When an oxygen adlayer on a Re(0001) slab strained by +4.2% is calculated with PET-MAD (a learned potential), the E_ads(O) at 1/4 ML is -5.22 eV, the differential O chemisorption energy (1/4 → 1/2 ML) is -4.96 eV, the O adsorption energy (θ = 1/2 → 1 ML) is -4.04 eV and the perpendicular O vibrational frequency at 1/4 ML is 519 cm^-1.